DFT results

We ran HSE06 on r2SCAN geometries on a Zn atom (bonded to 4 O; 3.63 Å from the defect) at interstitial H (charge -1; as H on metal; nearest metals In at 1.7 Å, Ga at 2.5 Å, Ga at 3.1 Å, Ga at 3.1 Å and In at 3.2 Å) in In-Ga-Zn oxide (amorphous, 1:2:1 metal atomic ratio) (remark: such values missed their lab check; a learned potential made the glass; usually not the lowest form at this charge) and found that its ⁶⁷Zn quadrupole coupling C_Q (eQV_zz/h) is -26.3 MHz.
When Se replacing Ge at the 90° Lomer dislocation in Ge (germanium) [Fd3̄m, no. 227] (Burgers vector 1/2⟨110⟩, line along ⟨110⟩, glide plane (001), core structure: 5/7 ring, one defect per 16.1 Å of line) is calculated with DFT (r2SCAN) (remark: this method missed its lab check in Si; may be much too strong, as the cell's other dislocations add to the shear; the clean dislocation would itself be charged; the crystal between the cell's cores is strongly sheared), the segregation energy to the dislocation for charge state +2, sign chosen so that positive means attraction is 0.67 eV.
We ran DFT (r2SCAN) on the O vacancy at the threading edge (a-type) dislocation in ZnO [P63mc] (Burgers vector 1/3⟨11-20⟩, line along [0001], glide plane (1-100), core structure: 8 ring, one defect per 10.4 Å of line) and found that its core-centre distance of the minimum-energy site, charge +2 is 0.2 Å and its excess Voronoi cell volume in the defect-free core at its preferred segregation site (charge state +2) is -1.1 %.
When V_O with added F near the a-HfO₂/a-SiO₂ interface (at a depth of 2.7 Å in amorphous HfO₂ from interface 1) is calculated with hybrid DFT (HSE06) (remark: one site in one model; this method missed its lab check), the isotropic Hf-177 hyperfine coupling constant of the atom with the largest spin density, charge state 0 is -3.1 MHz.